PBEsol run on Ti6Rh8NiPd intermetallic (I4/mmm) finished: alloy formation enthalpy from the P4/mmm parent compounds Ti3Rh4Pd and Ti3Rh4Ni = -3.451 meV/atom